DFT results

rev-vdW-DF2 run on H adatom on Mo(110) already carrying 3.6 Br atoms/nm², slab area 1.12 × 10⁻¹⁴ cm² per cell finished: net Bader charge on the adsorbate = -0.45 e, work function change on adsorption = 0.01 eV, highest harmonic wavenumber of the adsorbate = 1180 cm-1